- CuBe4 (space group I4/m): r²SCAN net moment 0.0 μB/atom
- K6NaMg7H8F13 (space group Cm): r²SCAN net moment 0.0 μB/atom